First-principles data

hydroxylated α-Al₂O₃(0001) (15.3 bridging OH/nm²), Al atom (bonded to 3 Br, and to 3 O of the surface) of intact adsorbed AlBr3, coverage 0.73 per nm²
functional: r2SCAN ΔSCF on r2SCAN+rVV10 geometries
remark: its lab check passed, but had no case like this; its calibration, in a metal, may not carry over
Al 2p3/2 core-level binding energy (CLBE, from the surface's pre-adsorption vacuum level, aligned to one measured peak): 78.78 eV

bare RuAl(110) surface, surface Al atom (bonded to 6 Ru and 3 Al, and to N of the adsorbate; 0.2 Å above the adsorbate-free surface's top heavy atom) beside intact adsorbed ZrCp(NMe2)3, coverage 1.00 per nm²
functional: RPBE ΔSCF on r2SCAN+rVV10 geometries
remark: its lab check passed, but had no case like this; its calibration, in a metal, may not carry over
Al 2p3/2 core-level binding energy (CLBE, Fermi-level reference, aligned to one measured peak): 72.32 eV

bare Cu(111), Al atom (in C3H11AlN; bonded to 2 H and N, and to 3 Cu of the surface) of reacted AlH3(NMe3) (split into C3H11AlN (on Cu) and H (on Cu)), coverage 1.14 per nm²
functional: PBEsol ΔSCF on r2SCAN+rVV10 geometries
remark: its lab check passed, but had no case like this; its calibration, in a metal, may not carry over; other products may be lower
Al 2p3/2 core-level binding energy (CLBE, Fermi-level reference, aligned to one measured peak): 72.94 eV

am-SiO₂ with a surface OH concentration of 4.1 per nm², Al atom (in AlCl; bonded to Cl, and to 3 O of the surface) of the adsorbed product of the step O-H* + O-AlMeCl* → (O)2AlCl* + CH4 (earlier: AlMe2Cl monomer binds at O-H and loses Me as CH4), coverage 0.69 per nm²
functional: r2SCAN ΔSCF on r2SCAN+rVV10 geometries
remark: its lab check passed, but had no case like this; one small patch, and a learned potential made the glass; the surface is metastable, as it has a lower form; its calibration, in a metal, may not carry over; the product may have lower forms
Al 2p3/2 core-level binding energy (CLBE, from the surface's pre-adsorption vacuum level, aligned to one measured peak): 80.95 eV

AlN(101̄0) with one OH on each surface Al atom and one H on each surface N atom, surface Al atom (bonded to O and 3 N; 1.6 Å below the surface's top heavy atom; one of 6 alike)
functional: PBEsol ΔSCF on r2SCAN+rVV10 geometries
remark: its lab check passed, but had no case like this; the surface is metastable, as it has a lower form; its calibration, in a metal, may not carry over
Al 2p3/2 CEBE (vs. vacuum, calibrated to one measured line): 78.29 eV

bare NiAl(110) surface, surface Al atom (bonded to 6 Ni and 2 Al, and to N of the adsorbate; 0.3 Å above the adsorbate-free surface's top heavy atom; one of 2 alike) beside intact adsorbed Al(NMe2)3, coverage 1.08 per nm²
functional: r2SCAN ΔSCF on r2SCAN+rVV10 geometries
remark: its lab check passed, but had no case like this; its calibration, in a metal, may not carry over
Al 2p3/2 core-level binding energy (CLBE, Fermi-level reference, aligned to one measured peak): 72.70 eV

clean Si(100)-p(2×2) surface with asymmetric dimers, Al atom (bonded to O and 2 C, and to Si of the surface) of intact adsorbed AlMe2(OiPr), coverage 0.85 per nm²
functional: PBEsol ΔSCF on r2SCAN+rVV10 geometries
remark: its lab check passed, but had no case like this; its calibration, in a metal, may not carry over; at best metastable, as a reacted form is lower
Al 2p3/2 core-level binding energy (CLBE, from the surface's pre-adsorption vacuum level, aligned to one measured peak): 77.73 eV

bare Co(0001), Al atom (in CH3Al; bonded to C, and to 3 Co of the surface) of reacted AlMe2Cl (split into CH3Al (on Co), CH3 (on Co) and Cl (on Co)), coverage 1.19 per nm²
functional: RPBE ΔSCF on r2SCAN+rVV10 geometries
remark: its lab check passed, but had no case like this; its calibration, in a metal, may not carry over; other products may be lower
Al 2p3/2 core-level binding energy (CLBE, Fermi-level reference, aligned to one measured peak): 72.50 eV

gaseous (ethyldimethylamine)trihydridoaluminium (AlH3(NEtMe2)), Al atom (bonded to 3 H and N), isolated molecule
functional: RPBE ΔSCF on r2SCAN+rVV10 geometries
remark: its lab check passed, but lacked some of these elements; its calibration, in a metal, may not carry over
Al 2p3/2 CEBE (vs. vacuum, calibrated to one measured line): 78.38 eV

Si₀.₅Ge₀.₅(100)-(2×1):H with one H per dimer atom, Al atom (in C5H13AlO; bonded to O and 2 C, and to Ge of the surface) of reacted AlMe2(OiPr) (inserted into a surface Ge-Si bond), coverage 0.82 per nm²
functional: PBEsol ΔSCF on r2SCAN+rVV10 geometries
remark: its lab check passed, but had no case like this; one random arrangement of the alloy; its calibration, in a metal, may not carry over; other products may be lower
Al 2p3/2 core-level binding energy (CLBE, from the surface's pre-adsorption vacuum level, aligned to one measured peak): 77.45 eV

clean m-HfO₂(001), Al atom (in C2H6Al; bonded to 2 C, and to 2 O of the surface) of reacted AlMe3 (split into C2H6Al (on Hf and O) and CH3 (on Hf)), coverage 0.95 per nm²
functional: HSE06 ΔSCF on r2SCAN+rVV10 geometries
remark: its lab check passed, but had no case like this; the surface is metastable, as it has a lower form; its calibration, in a metal, may not carry over; other products may be lower
Al 2p3/2 core-level binding energy (CLBE, from the surface's pre-adsorption vacuum level, aligned to one measured peak): 78.78 eV

bare Al(111), surface Al atom (bonded to 9 Al, and to C of the adsorbate; 0.1 Å above the adsorbate-free surface's top heavy atom) beside intact adsorbed CO, coverage 0.91 per nm²
functional: r2SCAN ΔSCF on r2SCAN+rVV10 geometries
remark: its lab check passed, but had no case like this
Al 2p3/2 core-level binding energy (CLBE, Fermi-level reference, aligned to one measured peak): 72.91 eV
Al 2p3/2 core-level shift with respect to the substrate line: 0.26 eV
Al 2p3/2 core-level shift excluding final-state screening, relative to the same line of the substrate: 0.17 eV
final-state (screening) contribution to the Al 2p3/2 binding energy shift from the substrate line: 0.09 eV

bare C54-TiSi2(001), Al atom (bonded to 3 Cl, and to 2 Si and 2 Ti of the surface) of intact adsorbed AlCl3, coverage 0.64 per nm²
functional: PBEsol ΔSCF on r2SCAN+rVV10 geometries
remark: its lab check passed, but had no case like this; the thin slab distorts; the surface is metastable, as it has a lower form; its calibration, in a metal, may not carry over; at best metastable, as a reacted form is lower; a bond of the surface opens
Al 2p3/2 core-level binding energy (CLBE, Fermi-level reference, aligned to one measured peak): 74.23 eV

β-Si3N4(0001) with 6.0 NH2 and 6.0 NH per nm², Al atom (in C3H9AlNO; bonded to O and N, and to 3 N of the surface) of the adsorbed product of the step N-AlMe(OiPr)* + NH3 → N-Al(NH2)(OiPr)* + CH4 (earlier: AlMe2(OiPr) monomer binds at N-H and loses Me as CH4), coverage 0.67 per nm²
functional: HSE06 ΔSCF on r2SCAN+rVV10 geometries
remark: its lab check passed, but had no case like this; its calibration, in a metal, may not carry over; the product may have lower forms
Al 2p3/2 core-level binding energy (CLBE, from the surface's pre-adsorption vacuum level, aligned to one measured peak): 77.41 eV

Mo(110) with half a monolayer of O adsorbed at three-fold hollows in a (2×1) pattern, Al atom (in C4H10AlO; bonded to O and C, and to 2 O of the surface) of reacted AlMe2(OiPr) (split into C4H10AlO (on Mo and O) and CH3 (on Mo)), coverage 0.89 per nm²
functional: RPBE ΔSCF on r2SCAN+rVV10 geometries
remark: its lab check passed, but had no case like this; its calibration, in a metal, may not carry over; other products may be lower
Al 2p3/2 core-level binding energy (CLBE, Fermi-level reference, aligned to one measured peak): 74.10 eV

gaseous triethoxoaluminium (Al(OEt)3), Al atom (bonded to 3 O), isolated molecule
functional: RPBE ΔSCF on r2SCAN+rVV10 geometries
remark: its lab check passed, but lacked some of these elements; its calibration, in a metal, may not carry over
Al 2p3/2 CEBE (vs. vacuum, calibrated to one measured line): 79.89 eV